Compound & Symmetry & Case & Theory & Relative enthalpy ΔH vs. the P-3m1 polymorph [meV per atom] \\
\hline
fluorite-type cobalt disilicide & #225 & at a pressure of 4 GPa & GFN1-xTB (tight binding) & -184.7 \\